DFT results

harmonic transition-state theory on RPBE//rev-vdW-DF2 run on reaction Rh(CH3C(O)CHC(CH2)O)(acac)2* → Rh(acac)2* + CH3C(O)CHC(CH2)O* on Rh(111), acac: acetylacetonate finished: log10 of the forward rate constant in s⁻¹ (200 °C) = 8.7, log10 of the forward rate constant in s⁻¹ (300 °C) = 9.8, log10 of the forward rate constant in s⁻¹ (400 °C) = 10.5, log10 of the backward rate constant in s⁻¹ (300 °C, per site at unit coverages) = 1.7
transition-state theory on r2SCAN+rVV10 run on a-Si3N4 with 4.3 NH2/nm² and 4.3 NH/nm², reaction [C5H7O2]* + Mo(cht)(CO)3 → [C5H7O2]Mo(cht)(CO)2* + CO (Mo(cht)(CO)3 = tricarbonyl(cycloheptatriene)molybdenum) at a full inhibitor layer of acetylacetone (enol) (bound by Hacac + NH2* → C5H7O2* + NH3; 3.4 per nm²), in-plane cell area 1.16 nm², pressure of the gas 10 Pa (remark: not checked against measurements; an unconfirmed saddle; its edge-sharing tetrahedra may be unusually reactive; one patch of a glass that a learned potential made; the slab has a lower form; with estimated vibrations) finished: log10 of the net rate per site in s⁻¹, ignoring competing reactions (150 °C) = -10.2, log10 of the net rate per site in s⁻¹, ignoring competing reactions (250 °C) = -8.4, log10 of the net rate per site in s⁻¹, ignoring competing reactions (350 °C) = -7.2
HSE06 ΔSCF on r2SCAN geometries run on monoclinic hafnia, Sn_Hf-N_i associate, charge -3, on the O site with 3 Hf at 2.04 to 2.14 Å, atom: N with 3 Hf at 2.12 to 2.24 Å, 1 Sn at 2.14 Å and 5 O at 2.45 to 2.74 Å, part of the defect (remark: such values missed their lab check) finished: core-level N 1s binding-energy shift (relative to N on O's site at charge -1) = -0.63 eV
ωB97M-V/SMD//B3LYP-D4 run on breaking of the Hf-O bond in a cluster model of HfO2, Hf(OH)3-OHf(OH)3, by aqueous H2O2 along a pathway that preserves the latter's O-O bond, 3 additional explicit waters, etchant concentration 1 mol L⁻¹, via initial coordination of the entering ligand to the metal, not the lowest route located (remark: this method missed its lab check; the metal has fewer neighbors than in many solids, so may react far more easily than its film; the metal may hold too few waters; ωB97M-V's barriers on metals are below measured ones; forms with a further bridge, which can be much lower, were left out) finished: Gibbs energy barrier at 25 °C (largest rise from the reactants or any minimum reached first) = 68.5 kJ/mol
LDA run on Ce-alloyed polar Pca2₁ Hf0.5Zr0.5O2 with Ce on 6.25% of cation sites, coherently strained (111) film, +2% biaxial, disorder represented by one Hf15Zr15Ce2O64 quasirandom cell, single ferroelectric domain, 1-axis long, 3-axis parallel to the fluorite-referenced polarization (remark: not checked against measurements) finished: elastic constant C11 = 344 GPa, elastic constant C22 = 383 GPa, elastic constant C33 = 373 GPa, elastic constant C23 = 126 GPa, elastic constant C13 = 107 GPa, elastic constant C12 = 134 GPa
r2SCAN+rVV10 run on wurtzite CoO(0001) with 5.7 bridging OH per nm² (a model of cobalt's native oxide), reaction OH* + BuSH → SBu* + H2O (BuSH = butanethiol), 1.40 nm² cell finished: length of the new Co-S bond in the product = 2.37 Å
scalar-relativistic CCSD(T) run on an isolated pair of neutral K and Ni atoms, lowest electronic state found, relative to the separate atoms (remark: not checked against measurements) finished: interaction energy (0.5 Å apart) = 1014.2 eV, interaction energy (0.6 Å apart) = 539.9 eV, interaction energy (0.7 Å apart) = 293.8 eV, interaction energy (0.8 Å apart) = 169.2 eV, interaction energy (0.9 Å apart) = 102.6 eV, interaction energy (1 Å apart) = 64.22 eV
r²SCAN run on α-quartz silica (space group P3221), H_i-O_i associate, energetically preferred configuration in each charge state (remark: not checked against measurements) finished: transition level above valence band (+1/0) = 1.23 eV, pressure coefficient of the transition level's height above the valence band (+1/0) = 45 meV/GPa, pressure coefficient of the transition level's depth below the conduction band (+1/0) = 48 meV/GPa
HSE06 on r2SCAN geometries run on amorphous gallium zinc oxide with an atomic Ga:Zn ratio of 1:2, O atom (bonded to 3 Ga; 3.83 Å from the defect) at interstitial H (charge -1; as a hydroxyl; nearest metals Zn at 2.4 Å, Ga at 2.4 Å, Zn at 2.4 Å, Zn at 2.7 Å and Zn at 2.7 Å) (remark: such values missed their lab check; a learned potential made the glass; metals trap two of the electrons, and in HSE06 such forms are almost never as stable as charge +1) finished: quadrupole coupling C_Q of ¹⁷O = 6.28 MHz
ωB97M-V//ωB97X-D3(BJ) run on gas-phase dissociative ionization e⁻ + Ta(NtBu)(NEtMe)3 → Ta(NEtMe)3 + NtBu⁺ (rearranged) + 2 e⁻ (remark: not checked against measurements) finished: thermochemical threshold energy at 0 K = 12.20 eV
r2SCAN + T-matrix and Boltzmann transport run on zinc-blende GeSi (space group F-43m), Au on Ge's site, ordered model, charge -1, no free-carrier scattering (remark: this method missed its lab check on dopants that give free carriers; rough, as its electronic state depends on the k-points; the real, disordered material conducts heat much less well; sensitive to a small gap between the defect's levels) finished: lattice thermal conductivity at 300 K (1e17 defects/cm³) = 123 W/(m K), lattice thermal conductivity at 300 K (1e18 defects/cm³) = 104 W/(m K), lattice thermal conductivity at 300 K (1e19 defects/cm³) = 66.4 W/(m K), lattice thermal conductivity at 300 K (1e20 defects/cm³) = 27.1 W/(m K)
ωB97X-D3(BJ) run on gaseous CI4⁺, doublet, rearranged, cation of: tetraiodomethane finished: zero-point energy = 0.169 eV, lowest harmonic wavenumber = 79 cm-1, highest harmonic wavenumber = 715 cm-1